## monoclinic In₅Ga₃P₄Sb₄ (space group Pm, no. 6)
MACE-MPA-0 (machine-learned potential) results
mean atomic volume: 28.8 Å³ per atom

## gamma-nickel(II) orthosilicate, neutral vacant O site, 28-atom supercell
DFT (PBE) results
largest host-atom relaxation distance: 0.113 Å

## MoSe2, Fe substituting for Mo in a sheet, 14.3% Fe
DFT (PBE) results
out-of-plane distance between the outermost atoms: 3.421 Å
mean dopant-site bond length (CN = 6): 2.431 Å
relative variation of the area per atom: 0.155 %

## tetragonal In₂AsP (space group P4̄m2, no. 115)
r2SCAN meta-GGA results
calculated widest DOS gap near the Fermi level EF: 0.563 eV
calculated HOMO-LUMO energy gap ΔEHL: 0.563 eV

## orthorhombic SrSiN₂ (space group Cmce, no. 64)
DFT (PBEsol) results
ρ: 4.384 g/cm^3
average nearest-neighbor distance: 1.936 Å
a-axis lattice constant: 5.490 Å
b-axis length: 11.01 Å
c-axis lattice parameter: 7.204 Å
mean interatomic distance between strontium and its 6 nearest neighbouring atoms: 2.747 Å

## As2Se3, neutral As vacancy in a sheet, 30-atom cell
DFT (PBE) results
remark: doubtful
IP: 4.80 eV

## rhombohedral Ru₃HgC (space group R3̄m, no. 166)
DFT (PBE) results
maximum local spin moment: 0.083 μB

## monoclinic MgZn₃O₄(010) slab (space group Cm, no. 8), 8.2 Å slab
DFT (PBE) results
CBM depth below vacuum: 4.21 eV

## orthorhombic silicon phosphide (space group Cmc2₁, no. 36), free-standing 2D crystal, 1 monolayer
rev-vdW-DF2 results
IP: 6.00 eV

## orthorhombic Sc₄AlGaN₆ (space group Cmmm, no. 65)
WC results
remark: doubtful: it includes the strain energy of another functional's geometry
energy relative to the composition-weighted average of Sc₂GaN₃ and Sc₂AlN₃ in their I4/mmm forms: 1.790 meV atom⁻¹

## tetragonal Pb₂SSe(100) slab (space group P4/nmm, no. 129), 6.4 Å slab
r2SCAN meta-GGA results
CBM depth below vacuum: 3.83 eV

## InGa2PAs2 (space group Imm2), (100) surface, 6.1 Å film
HSE06@PBE results
calculated bandgap: 0.86 eV